First-principles data

RPBE on r2SCAN+rVV10 geometries predicts that a wurtzite-phase Al0.67Sc0.33N(0001) layer between two palladium (110) contacts held at the same potential (8-cation-layer monodomain film, zigzag-chain ordering of the minority cation, abrupt interfaces, face-centered cubic palladium strained to match) (remark: the same calculation in r2SCAN+rVV10 missed its lab check; the electrode is strained by up to 5.6%; an electrode reconstructed; includes any change in the interface's bonding) has an n-type SBH difference between polarization states (away from minus toward the electrode) of 0.72 eV.

HSE06 on r2SCAN geometries predicts that a Ga atom (bonded to 4 O; 3.02 Å from the defect) at an O vacancy holding one H (charge +1; as H on metal; the missing O was bonded to 1 Ga and 3 Zn; nearest metals Zn at 1.8 Å, Zn at 1.9 Å, Zn at 2.8 Å, Ga at 3.0 Å and Zn at 3.2 Å) in amorphous gallium zinc oxide with an atomic Ga:Zn ratio of 1:2 (remark: such values missed their lab check; a learned potential made the glass; includes a lasting rearrangement of the glass) has a ⁷¹Ga quadrupolar coupling constant C_Q of 17.5 MHz.

PBE0-D3(BJ) on r2SCAN+rVV10 geometries gives the reaction Sc-O + HF → Sc-F + H-O of one molecule with one Sc-O bond in vitreous Sc2O3 (one representative bond of length 2.03 Å between the attacked Sc (bound to 6 O) and the departing O (bound to 4 Sc, at 92°, 98° and 119° to the bond)) (remark: a learned potential made the glass; the molecule falls apart with no barrier; the attacked bond doesn't fully break) a computed Γ-point band gap of the product supercell of 5.99 eV.

RPBE on r2SCAN geometries predicts that Be on Si's site in IrSi [Pnma] (remark: not checked against measurements) has a defect formation energy of dissolved Be, chemical potentials fixed by bulk Be and bulk Si of 1.12 eV.